Sr2NiZn6Ga in R-3m | r²SCAN | electric field gradient V_zz at Ga: 1.77 ×10²¹ V/m² | EFG asymmetry parameter η at the Ga site: 0.00 | abs(C_Q) for Ga: 7.34 MHz | frequency of the uppermost Ga NQR line: 3.67 MHz
tetragonal CaCeN₂ in #141 | r²SCAN | hole effective mass in the ab plane: 4.5 mₑ | hole mass parallel to the c-axis: 0.89 mₑ
tetragonal BaCu₂InSe₄ in #121 | r2SCAN+rVV10 (remark: metallic, and in good metals electrons carry most of the heat) | ratio of bulk modulus to shear modulus: 2.80 | speed of longitudinal sound waves: 3.68 km s⁻¹ | shear wave velocity: 1.81 km s⁻¹ | average sound velocity: 2.03 km s⁻¹ | Debye temperature θ_D: 207 K | minimum lattice thermal conductivity: 0.48 W/(m·K)
orthorhombic NbAsO₄ in #52 | r²SCAN | effective mass of electrons: 1.40 mₑ